Computed values

According to r2SCAN, tetragonal CaSi3(001) (space group I4/mmm) (top layer half a layer of Ca, then Ca) has a tensile surface stress averaged over directions of 0.4 N/m.
At the r2SCAN with HSE06 band edges level, substitutional Ba on the Rb site in monoclinic RbH2PO3 (rubidium dihydrogen phosphite) (space group P21/c) (Wyckoff 4e, x = 0.05, y = 0.02, z = 0.23) shows a transition level above valence band (+1/0) of 5.27 eV and a transition level below conduction band (+1/0) of 2.83 eV.
At the r2SCAN level, cubic MnCoSb(110) (space group Fm-3m) (top layer MnCoSb, then MnCoSb) shows a mean surface energy of 1.32 J/m² and a mean tensile surface stress averaged over directions of 0.7 N/m.
According to r2SCAN+U, a disordered solid solution of SrMo0.5Ge0.5O3 (space group P4/mmm) has a formation energy of -2.6 eV per atom.